First-principles data

VTaC2 (P-6, no. 174) by DFT-PBE -> formation energy -0.01 eV per atom
WMo (Cmme), (010) surface, 8.9 Å film by DFT-PBEsol -> density of states within about 0.2 eV of the Fermi level 0.808 states/eV per atom
MgGeBr6 (R3, no. 146), two-dimensional structure, 1 layer by DFT (LDA) (remark: doubtful: it includes the strain energy of another functional's geometry) -> formation energy -1.11 eV per atom
BiNbC2 (R3m, no. 160), two-dimensional structure, 1 layer by DFT-PBE -> calculated band gap 0.85 eV
CaIrO3-type NaMgF3, substitutional Ga on the Mg site (Ga_Mg), 16.7% Ga by DFT-PBEsol -> net spin moment of the cell 0.926 μB, largest spin moment on one atom 0.351 μB
CaI2 (Pnnm, no. 58), neutral Ca self-interstitial (Ca_i), 24-atom cell, Ca-rich by DFT (r2SCAN) -> formation energy 1.44 eV
MgCdTe2 (R3m), (11-20) surface, 6.9 Å film by DFT-PBEsol -> mean distance to the nearest neighbour 2.749 Å, distance between the film's outermost nuclei 4.967 Å, shortest distance between two atoms 2.731 Å
YCo2B2 (101) (I4/mmm, no. 139), 13.3 Å film by DFT-PBEsol (remark: doubtful: it includes the strain energy of another functional's geometry) -> surface energy 2.74 J/m²
WTi5C6 (C2/m, no. 12) by DFT (r2SCAN) -> calculated band gap 0.00 eV
rutile GeO2 (110) (P42/mnm, no. 136), 6.3 Å film by DFT-PBEsol -> calculated smallest direct gap 1.888 eV [experiment: bulk GeO2 (rutile, P42/mnm): band gap 4.68 eV]
K2S (Fm-3m), Bi substituting for S, 1 in 8 by DFT (r2SCAN) -> calculated widest gap near the Fermi level 1.392 eV, calculated gap between filled and empty levels 0.000 eV
Be2Mn (P63/mmc, no. 194), neutral missing Be atom (v_Be) (site 1 of 2), 36-atom cell by vdW-DF-cx -> density of states within about 0.4 eV of the Fermi level 0.629 states/eV per atom
HfZr2N3 (001) (I4/mmm, no. 139), 13.8 Å film by DFT-PBE -> mean distance to the nearest neighbour 2.233 Å, distance between the film's outermost nuclei 11.50 Å, shortest distance between two atoms 2.146 Å
Ru5Ni (Pmn21, no. 31) by DFT-PBE -> calculated band gap 0.00 eV
SrCd2PSb (P3m1, no. 156) by DFT-PBEsol -> formation energy -0.52 eV per atom
Hf2CSi (Pmn21), (100) surface, 8.0 Å film by DFT-PBE -> work function 4.01 eV